Simulation summary

We ran r2SCAN on Ti3C (Immm) and found that its theoretical E_gap is 0.00 eV.